Simulation summary

Calculations on CaIr4CdB4 (F222) with DFT (r2SCAN) yield an energy of formation of -0.5 eV/atom.
With DFT (r2SCAN), we obtain for PbVWO6 (P4mm) an energy of formation of -2.2 eV/atom.
Calculations on NbNCl2 (P21/m) with r2SCAN+rVV10 yield an energy of formation of -1.4 eV/atom.
With DFT (r2SCAN), we obtain for Mg2Hf5S8 (P2/m) an energy of formation of -1.6 eV/atom.